Simulation summary

NbWCo₄ [No. 164], Pd_Co (site 1 of 3), on 1 of 24 sublattice sites by HSE06 -> density of states within about 0.4 eV of the Fermi energy 0.758 states/eV per atom
La₂Pt₃Sn [No. 194] by HSE06 -> density of states within about 0.4 eV of the Fermi energy 0.534 states/eV per atom
Ba₂ZrSnO₆ [No. 123], Va_Ba⁰, 30-site supercell by PBEsol (remark: doubtful) -> net spin magnetic moment per cell 0.424 μB, maximum local spin moment 0.044 μB
alpha-RuP4 [P21/c], (010) surface, 11.6 Å film by HSEsol -> E_vac − E_VBM 5.61 eV
Y₃Si [No. 62], Va_Y⁰ (14-fold site), 32-site supercell by r2SCAN+rVV10 -> density of states within about 0.4 eV of the Fermi energy 1.141 states/eV per atom
La₄AsTe₃ [No. 65], Br_Te (site 2 of 2), on 1 of 12 sublattice sites by r2SCAN -> density of states within about 0.4 eV of the Fermi energy 0.543 states/eV per atom
Na3MgHP2O8 [P-1], Si substituting for P, 1 in 6 by BEEF-vdW (remark: doubtful: it includes the strain energy of another functional's geometry) -> substitution energy E_sub 1.36 eV
Mo₂C (dimolybdenum carbide) [No. 166] by LDA -> density of states within about 0.2 eV of the Fermi energy 0.558 states/eV per atom, mean Fermi speed 5.366 10⁵ m/s
(100)-oriented SrRuPF surface [No. 129], 14.0 Å thick by r2SCAN -> density of states within about 0.2 eV of the Fermi energy 0.242 states/eV per atom
Pb3O4 [Pbam], Al substituting for Pb (site 1 of 2), 1 in 12 by HSE06 -> calculated largest Eg near the Fermi energy 1.658 eV, calculated ε(lowest unoccupied) − ε(highest occupied) 0.000 eV [experiment: undoped Pb3O4 (red lead, P42/mbc): band gap 2.14 eV]
CdHgS₂ [No. 122], In_Cd, on 1 of 8 sublattice sites by r2SCAN -> a-axis length 5.923 Å, c 11.85 Å, ⟨d⟩ from the doped site to its 4 NNs 2.510 Å, relative change in volume per atom 1.066 %
BaZnSn [No. 194], Ga_Zn, on 1 of 8 sublattice sites by r2SCAN -> a-axis length 4.668 Å, c 10.09 Å, ⟨d⟩ from the doped site to its 3 NNs 2.724 Å, relative change in volume per atom 0.087 %
Mg2Pt6B [P4/mmm], neutral Pt-on-Mg antisite, 36-atom cell by HSE06 -> density of states within about 0.4 eV of the Fermi energy 0.447 states/eV per atom
(11-20)-oriented Sr₂BiI surface [No. 166], 4.9 Å thick by PBEsol -> E_vac − E_VBM 3.78 eV
Ag₉Ga₂Sn [No. 123], Va_Ag⁰ (site 4 of 4), 24-site supercell by r2SCAN -> average outward movement of the atoms coordinating the defect site -0.049 Å, greatest distance moved by any host atom 0.121 Å
WMoS₃Se [No. 44], substitutional vanadium impurity at the Mo site (site 1 of 2), on 1 of 4 sublattice sites by HSE06+D3(BJ) -> calculated largest Eg near the Fermi energy 0.919 eV, calculated ε(lowest unoccupied) − ε(highest occupied) 0.000 eV